When the band of the O-H stretch of hydrogen-bonded OH bonded to Si (the higher in wavenumber of 2 such; one mode per cell) at the reacting site before the step O-Hf(C5H5)(NMe2)2* → O-HfH(C5H5)(NMe2)* + MeN=CH2 (earlier: HfCp(NMe2)3 binds at O-H and loses NMe2 as HNMe2) on hydroxylated (101) face of α-cristobalite SiO$_2$ with 4.9 OH nm⁻² present as single silanols (1.6 nm² supercell) is calculated with PBEsol (remark: not checked against measurements; rough, from few k-points), the infrared intensity (per cell, summed over both in-plane directions) is 1200 km/mol.
When the band of the antisymmetric C-H stretch of CH3 bonded to O (the lower in wavenumber of 2 such; 2 modes per cell) at the reacting site after the step Si-H* + Si(nPr)(OMe)3 → Si-Si(nPr)(OMe)2* + MeOH on H-saturated Si(100)-2×1 (two H per dimer, one on each Si) (1.2 nm² supercell) is calculated with r2SCAN+rVV10 (remark: not checked against measurements; this method's intensities are noisy on Si and Ge, and weak ones by twofold or more; the product may have lower forms), the infrared intensity (per cell, field normal to the surface) is 6.7 km/mol.